DFT results

MoNb3W4 (Cm), biaxially strained by +0.75% in the (001) plane by PET-MAD-S 1.6 (machine-learned potential) => lowest zone-centre optic mode frequency (negative when imaginary) 124.4 1/cm
rutile ruthenium dioxide, shear strain of +3.6% between the [110] and [001] directions by rVV10 => density of states within about 0.2 eV of the Fermi energy 0.619 states/eV per atom, energy relative to the unstrained structure 4.698 meV atom⁻¹, shear stress component 3.857 GPa
MoTaN (P4/nmm) by TPSS => formation energy per atom -0.81 eV/atom
Zn2Ba2PSbF2 (P4mm) by GGA-PBEsol => atomic volume 21.4 Å³/atom